| Crystal | Theory | Minimum adsorbate–surface F–Hf distance [Å] | F–H bond distance in the adsorbate [Å] |
|---|---|---|---|
| HF on Si-terminated HfSi(210) (b < c < a setting) | rev-vdW-DF2 | 2.32 | 1.00 |